First-principles data

PBEsol on r2SCAN geometries gives bismuth diffusion by exchange with a vacancy in WC [P-6m2] (C-site substitutional–vacancy pair, vacancy also on the C site) (remark: not checked against measurements) a vacancy–solute binding energy, positive for attraction of 0.33 eV.
RPBE on r2SCAN geometries gives tin diffusion by exchange with a vacancy in RuSi [Pm-3m] (starting from Sn_Ru + V_Ru, lowest-energy pair with Sn moved to the Si site) (remark: not checked against measurements; may not be converged with the cell's size; the host rearranges differently round the pair and the lone vacancy) a vacancy–solute binding energy, positive for attraction of 0.54 eV.
optB86b-vdW on r2SCAN geometries gives scandium diffusion by exchange with a vacancy in IrAl [Pm-3m] (Ir-site substitutional–vacancy pair, vacancy also on the Ir site) (remark: not checked against measurements; may not be converged with the cell's size) a vacancy–solute binding energy, positive for attraction of 0.28 eV.
r²SCAN gives Ag migration by the vacancy mechanism in MoP [P-6m2] (on P's site, paired with a vacancy of P) (remark: not checked against measurements) a vacancy–solute binding energy, positive for attraction of 0.05 eV.
optB86b-vdW on r2SCAN geometries gives platinum diffusion by exchange with a vacancy in TaN [P-62m] (Ta-site substitutional–vacancy pair, vacancy also on the Ta site) (remark: not checked against measurements; may not be converged with the cell's size) a vacancy–solute binding energy, positive for attraction of 0.03 eV.